DFT results

| Crystal | Space group | Functional | Result |
|---|---|---|---|
| trigonal BaBe₂(AsO₄)₂ | P3̄m1 | DFT (r2SCAN) | mean Bader charge (Ba) 1.72 e; mean Bader charge (Be) 1.77 e; mean Bader charge (As) 2.91 e; mean Bader charge (O) -1.39 e |
| hexagonal Sr₂Ir₇In₁₂ intermetallic | P6̄ | DFT (r2SCAN) | mean Bader charge (Sr) 1.42 e; mean Bader charge (Ir) -1.35 e; mean Bader charge (In) 0.55 e |
| monoclinic calcium gallium silicide (Ca₄Ga₂Si₅) | P2/m | DFT (r2SCAN) | mean Bader charge (Ca) 1.37 e; mean Bader charge (Ga) -0.57 e; mean Bader charge (Si) -0.87 e |
| tetragonal yttrium indium germanide (YInGe₂) | P4/mmm | DFT (r2SCAN) | mean Bader charge (Y) 1.59 e; mean Bader charge (In) -0.02 e; mean Bader charge (Ge) -0.79 e |